First-principles data

| Compound | Space group | System | Functional | Result |
|---|---|---|---|---|
| Ga$_2$Li$_2$ScCa | #164 | +1.5% biaxial strain in the (0001) plane | DFT-HSE06 | density of electronic states g(E) within roughly 0.2 eV on either side of the Fermi level 0.462 states/eV per atom; strain energy 3.605 meV per atom; average in-plane normal stress (+ tensile, − compressive) 1.768 GPa |
| Cd$_3$SnSSe$_3$ | #160 | - | PBEsol+D3(BJ) | density of electronic states g(E) within roughly 0.2 eV on either side of the Fermi level 0.135 states/eV per atom |
| ZnAuIrZr | #119 | - | BEEF-vdW | density of electronic states g(E) within roughly 0.2 eV on either side of the Fermi level 0.412 states/eV per atom; mean Fermi velocity ⟨v$_F$⟩ 2.663 10⁵ m/s |
| Zn$_3$Au$_2$Sc$_3$ | #189 | - | HSE12s | density of electronic states g(E) within roughly 0.2 eV on either side of the Fermi level 0.647 states/eV per atom |